First-principles data

When HfZrVTe6 (Cm) (spins alternating (001) planes) is calculated with HSEsol, the calculated energy band gap is 0.0 eV.
When Ir3RuO8 (R-3) is calculated with PBEsol+DMFT, the calculated energy band gap is 0.0 eV.
When Cd3GeS3Te (Amm2) (lattice parameters set to Cd3SnS3Te values) is calculated with PBEsol, the calculated energy band gap is 0.0 eV.
When L12 FePd3 (Pm-3m) (at 7.5 GPa) is calculated with r2SCAN-L, the calculated energy band gap is 0.0 eV. When FePd3 (Pm-3m) at ambient pressure is measured, the band gap is 0 eV (a metal, no gap).
When Hf5TaAg2 (P-4m2) (-1.2% axial strain in the [001] direction) is calculated with r2SCAN+SOC, the calculated energy band gap is 0.0 eV.
When In3Al2As2Sb3 (R3m) (-3% biaxial strain in the (0001) plane) is calculated with r2SCANh, the calculated energy band gap is 0.3 eV.
When Fe5CoNi2 (I4/mmm) (-1% biaxial strain parallel to (001)) is calculated with r²SCAN, the calculated energy band gap is 0.0 eV.
When CrRuP (Pnma) (+1.6% biaxial strain parallel to (001)) is calculated with r²SCAN (remark: doubtful: the gap is so narrow that the bands may be crossed or inverted), the calculated energy band gap is 0.1 eV.